| crystal | symmetry | case | theory | remark | E_surf [J/m^2] |
|---|---|---|---|---|---|
| CsNdCuTe₃ | Cmcm, orthorhombic | (131) facet | r2SCAN+rVV10 | - | 0.38 |
| cubic ZrPt₃ | - | (221) facet | r2SCAN+rVV10 | - | 2.53 |
| LuCuO₂ | R3̄m, rhombohedral | (011̄2) facet | r2SCAN | - | 0.86 |
| AuZn₂ | I4/mmm, tetragonal | (110) facet | r2SCAN | - | 0.58 |
| BaInNb2O6 | Fm-3m | (100) surface | r2SCAN | - | 0.88 |
| Ir₂Sn₃ | P3̄m1, trigonal | (0001) facet | r2SCAN | - | 0.66 |
| Ba₃GeO | Pm3̄m, cubic | (100) facet | r2SCAN+rVV10 | - | 0.71 |
| Y₂HfO₅ | C2/c, monoclinic | (101̄) facet | r2SCAN | perhaps lowered by a distortion | 1.22 |